{"compound": "ZrTiSeS3O2", "system": "sheet", "method": "PET-OMat-S (machine-learned potential)", "remark": "doubtful: the cell and its end members may not have kept one structure", "mixing enthalpy ΔH_mix with respect to ZrTiSeS5 and ZrTiSeO5 in the same 2D structure [meV/atom]": 154.3}